Computed values

Task: estimate the HISS result for In substituting for Hf near the a-HfO2/a-InGaZn4O7 interface (1.1 Å from interface 2 in a-HfO2, coordinated by 6 O) (remark: one site in one model; shallow levels aren't counted).
Answer: stable charge state at the VBM of amorphous InGaZn4O7 1 e and q at EF = E_CBM of amorphous InGaZn4O7 -1 e

Task: estimate the HSE06 result for N substituting for O near the a-Al2O3/a-InGaZn4O7 interface (5.2 Å from interface 1 in a-Al2O3, coordinated by 3 Al) (remark: one site in one model; shallow levels aren't counted).
Answer: stable charge state at the VBM of amorphous InGaZn4O7 1 e and q at EF = E_CBM of amorphous InGaZn4O7 -1 e